r²SCAN predicts that AlB₂Hf₂Rh₅ (space group P4/mbm, no. 127) has a DOS at E_F with SOC of 0.40 per eV per atom and a cohesive energy including spin-orbit coupling of 6.37 eV atom⁻¹.

r²SCAN predicts that AuBa₂GaZn₆ (space group C2/m, no. 12) has a DOS at E_F with SOC of 0.40 per eV per atom.